| Crystal | Functional | Charge on the niobium centre in the product by Hirshfeld partitioning [e] |
|---|---|---|
| the gas-phase addition Nb((CH3)3CN)(N(CH3)2)3 + CH3OH → Nb((CH3)3CNH)(N(CH3)2)3(CH3O) | ωB97X-D3(BJ) | 0.87 |